Simulation summary

Calculations on dicarbonyl(methylcyclopentadienyl)(nitrosyl)molybdenum adsorbed on a full inhibitor layer of bis(dimethylamino)dimethylsilane (bound by SiMe2(NMe2)2 + H* → SiC4H12N* + C2H7N; 1.8 per nm²), less one molecule per cell, on amorphous Al2O3 with 7.2 OH per nm² (1.11 nm² cell) with optB88-vdW//r²SCAN+rVV10 (remark: not checked against measurements; one patch of a glass that a learned potential made; the slab has a lower form) yield a molecular adsorption energy (negative if bound) of -1.21 eV. With r²SCAN on r²SCAN+rVV10 geometries, we obtain for the reaction Si-O + H2 → Si-H + H-O of one molecule with one Si-O bond in Si22C22O33H66 model of organosilicate glass (SiCOH) with a methyl-to-silicon ratio of 1 (site selected as typical, Si–O distance 1.63 Å, first shell of 3 O and 1 C for the attacked Si and 2 Si for the leaving O, Si–O–Si = 133°) (remark: barely checked against measurements; the glass is a bond-switching model; probably about 0.2 eV too low, to judge by coupled cluster on molecules) a transition-state energy (relative to the free gas and the empty glass) of 2.75 eV and an activation barrier (from the molecule's lowest state beside the bond) of 2.53 eV. Calculations on a Si vacancy near the interface of pseudomorphic Si0.5Ge0.5 on Si(001) (3.4 Å on the Si side of interface 1, site bonded to 4 Si atoms) with TASK (remark: one site in one model; the defect moves or rebonds away from this site; the same calculation in HSE06 missed its lab check) yield an effective correlation energy U (charge 0) of 0.47 eV and an effective correlation energy U (charge -1) of 0.11 eV. Calculations on an O atom (neighbours Ga at 1.86 Å (which has 3 O), Zn at 2.08 Å (4 O), In at 2.20 Å (5 O), In at 2.39 Å (6 O); 2.21 Å from the defect) at an O vacancy (charge +1; the missing O was bonded to 2 Ga and 1 Zn; nearest metals Ga at 1.8 Å, Ga at 1.9 Å, Zn at 2.1 Å, Ga at 3.2 Å and In at 3.5 Å) in amorphous 10:1:1 indium-gallium-zinc oxide with LAK on r²SCAN geometries (remark: a learned potential made the glass; it may ionize in a larger cell; this form is never the stable one in HSE06) yield a net s spin on the atom (in its PAW sphere) of 0.007 electrons and a net p spin on the atom (in its PAW sphere) of 0.044 electrons.